compound & symmetry & case & theory & volume [Å³/atom] \\
\hline
GaAl$_{2}$Sb$_{3}$ & P3m1 & - & HSE06 hybrid DFT & 29.2 \\
Hf4AgIn3 & I4/mmm & +1% biaxial strain in the (100) plane & r2SCAN meta-GGA & 20.9 \\